With r2SCAN, from the Fermi surface, we obtain for AlY2Si2 (Immm) a mean plasma frequency of 4.01 eV.

Calculations on RuYSi (Pnma) with PBEsol, from the Fermi surface yield a mean plasma frequency of 2.90 eV.

Calculations on Mn2Ir4P (I4/mmm) with r2SCAN, from the Fermi surface yield a mean plasma frequency of 3.89 eV.

With r2SCAN+rVV10, from the Fermi surface, we obtain for MoPo2Te2 (P-6m2) a mean plasma frequency of 4.44 eV.

Calculations on Re2Ta (P-3m1) with r2SCAN, from the Fermi surface yield a mean plasma frequency of 8.03 eV.

Calculations on antiperovskite Mn3RhN (Pm-3m) with r2SCAN, from the Fermi surface yield a mean plasma frequency of 3.30 eV.

With r2SCAN+rVV10, from the Fermi surface, we obtain for La3Ge2Br3 (C2/m) a mean plasma frequency of 1.77 eV.

With r2SCAN, from the Fermi surface, we obtain for CuPd2Mn (Fm-3m) a mean plasma frequency of 5.54 eV.

Calculations on Ta2PbTe4 (R-3m) with r2SCAN+rVV10, from the Fermi surface yield a mean plasma frequency of 3.17 eV.

Calculations on RhMgH (P4/mmm) with r2SCAN+rVV10, from the Fermi surface yield a mean plasma frequency of 5.94 eV.

With r2SCAN, from the Fermi surface, we obtain for Lu3LiO4 (Pm-3m) a mean plasma frequency of 6.07 eV.

With r2SCAN+rVV10, from the Fermi surface, we obtain for Mo2SbS2 (P21/m) a mean plasma frequency of 2.68 eV.